First-principles data

compound  symmetry  case  functional  remark  result
MgSe2O5 (magnesium diselenite)  Pbcn  -  r2SCAN meta-GGA  -  high-frequency dielectric constant 3.47; ionic dielectric constant 5.26; refractive index 1.86; birefringence δ 0.029; reflectivity below the band gap 0.091; αe 11.6 Å³ per formula unit
ZnNi2IrO6  R3  -  r2SCAN+U  -  mean phonon frequency ⟨ω⟩ for Zn atoms 169 cm⁻¹; mean phonon frequency ⟨ω⟩ for Ni atoms 235 cm⁻¹; mean phonon frequency ⟨ω⟩ for Ir atoms 200 cm⁻¹; mean phonon frequency ⟨ω⟩ for O atoms 455 cm⁻¹
Ge3Si2O(PO4)6  P-31c  conduction-band electrons  r2SCAN+SOC  -  Seebeck coefficient (1e+18 cm⁻³ doping, 900 K) -582 μV/K; Seebeck coefficient (1e+19 cm⁻³ doping, 900 K) -385 μV/K; Seebeck coefficient (1e+20 cm⁻³ doping, 900 K) -195 μV/K; Seebeck coefficient (1e+21 cm⁻³ doping, 900 K) -41 μV/K
SrMnP2O7 (strontium manganese pyrophosphate)  P21/c  T = 600 K  r2SCAN+U  -  frequency ω at which the normalized cumulative κL reaches 50% 52 cm⁻¹; frequency ω at which the normalized cumulative κL reaches 90% 150 cm⁻¹
CrPO4 (chromium phosphate)  Imma  -  r2SCAN+U  -  magnetic moment per atom 0.00 Bohr magnetons per atom
Pt3Ge2  Pnma  T = 300 K  r2SCAN meta-GGA  metallic, and in good metals electrons carry most of the heat; the lattice part leaves out scattering by electrons, so may be too high  lattice contribution to the thermal conductivity 1.3 W/m-K; isotopically pure κph 1.3 W/m-K; lattice thermal conductivity including grain-boundary scattering (100 nm grains) 1.1 W/m-K; phonon thermal diffusivity Dph 0.51 mm²/s; isochoric heat capacity Cv 2.48 MJ/(m³ K); Cv-weighted anharmonic phonon linewidth as % of frequency 4.8
half-Heusler HfRhSb  -  -  r2SCAN+SOC  The undoped crystal's own electrons and holes change the coefficient by 10 μV/K or more up to 10¹⁸ per cm³ at 900 K, and the second set's often at heavier doping and lower temperature too. Those values hang on the gap, and on giving electrons and holes the same relaxation time. HSE06 gives these bands a gap of 1.44 eV  intrinsic conductivity normalised by the relaxation time τ at 600 K 0.00013 ×10¹⁸ per Ω m s; intrinsic conductivity normalised by the relaxation time τ at 900 K 0.012 ×10¹⁸ per Ω m s
Ca3P4  Fdd2  -  HSE06+SOC  -  carrier concentration n = p in the undoped material at 900 K 3.7e+16 cm^-3